orthorhombic Pb₂SrBaO₆ (Imm2, no. 44) by hybrid DFT (HSE06) => formation energy from the elements -1.68 eV/atom
Mo3TeS8 (R-3m) by hybrid DFT (HSE06) (remark: doubtful: it includes the strain energy of another functional's geometry) => formation energy from the elements -0.32 eV/atom
tetragonal Ga₂ZnPdCa (I4̄m2, no. 119) by PET-OMat-S (machine-learned potential) => formation energy from the elements -0.52 eV/atom
trigonal Sc₂S₃ (discandium trisulfide) (P3̄m1, no. 164) by r²SCAN+D3(BJ) => formation energy from the elements -2.20 eV/atom; vs measured: Sc2S3 (Fddd): formation enthalpy = -2.4284 eV/atom (298 K)
orthorhombic CuLi₄NBrCl (Imm2, no. 44) by optPBE-vdW => formation energy from the elements -1.15 eV/atom
monoclinic Sr₆S₅ (C2/m, no. 12) by N12 => formation energy from the elements -1.75 eV/atom
WSe4 (P4/mcc) by DFT (r2SCAN) => formation energy from the elements -0.16 eV/atom
Ag2ZnSnS4 (I-42m) by hybrid DFT (HSE06) => formation energy from the elements -0.49 eV/atom
cubic AlAgGe (F4̄3m, no. 216) by DFT (PBEsol) => formation energy from the elements 0.11 eV/atom
HfPdZnSi2 (I-4m2) by DFT (r2SCAN) => formation energy from the elements -0.48 eV/atom
tetragonal AuAgPt₂Zr₈ (I4/mmm, no. 139) by DFT (r2SCAN) => formation energy from the elements -0.54 eV/atom
tetragonal Ni₃CoTe₄O₄ (I4mm, no. 107) by DFT (r2SCAN) (remark: doubtful) => formation energy from the elements -0.45 eV/atom
tetragonal Ru₂HfGe (P4/mmm, no. 123) by RPA@r²SCAN => formation energy from the elements -0.63 eV/atom
CuIn3N2S2 (P-4m2) by optB88-vdW (remark: doubtful: it includes the strain energy of another functional's geometry) => formation energy from the elements -0.29 eV/atom
TiAg5 (P4/mmm) by DFT (r2SCAN) (remark: doubtful: a missing or small moment may come from starting with too little spin, or none) => formation energy from the elements 0.05 eV/atom
SrHfO3 (Cmcm) by LAK (remark: doubtful: it includes the strain energy of another functional's geometry) => formation energy from the elements -3.65 eV/atom; vs measured: SrHfO3 (monoclinic): formation enthalpy = -1783.6 kJ/mol (298 K)
cubic SnCu₄Ca (F4̄3m, no. 216) by mBEEF => formation energy from the elements -0.24 eV/atom
Ba2Au3Ga (Pmm2) by DFT (PBEsol) => formation energy from the elements -0.65 eV/atom
rhombohedral Te₂P₂S (R3̄m, no. 166) by PET-OMat-S+D3(BJ) (machine-learned potential) => formation energy from the elements 0.06 eV/atom
orthorhombic MoVP₂ (Imm2, no. 44) by TM => formation energy from the elements -0.81 eV/atom
rhombohedral Zn₃HgCdS₅ (R3m, no. 160) by PET-OMAD-S (machine-learned potential) => formation energy from the elements -0.63 eV/atom
cubic Zn₂PdHf (F4̄3m, no. 216) by DFT (PBEsol) => formation energy from the elements -0.43 eV/atom
hexagonal ScYCO (P6₃mc, no. 186) by MS-B86bl => formation energy from the elements -1.81 eV/atom
trigonal Ga₂Pt₂CaSr (P3̄m1, no. 164) by SOGGA => formation energy from the elements -0.75 eV/atom
CuZn2As2O8 (P-1) by DFT (PBEsol) => formation energy from the elements -1.25 eV/atom
trigonal ZrSi₄C₅ (P3m1, no. 156) by SevenNet-0 (machine-learned potential) => formation energy from the elements -0.18 eV/atom
Lu2PtAg (P4/mmm) by PET-OMat-S (machine-learned potential) => formation energy from the elements -0.84 eV/atom
monoclinic InAuS₄ (C2/m, no. 12) by DFT (PBEsol) => formation energy from the elements -0.14 eV/atom
orthorhombic CrNb₅ (Cmmm, no. 65) by RPA@r²SCAN => formation energy from the elements 0.05 eV/atom
PbCd2S3 (Imm2) by MS1 => formation energy from the elements -0.51 eV/atom
orthorhombic HgZn₂CdSTe₃ (Amm2, no. 38) by hybrid DFT (HSE06) => formation energy from the elements -0.53 eV/atom
cubic Ag₅La (F4̄3m, no. 216) by mBEEF => formation energy from the elements -0.23 eV/atom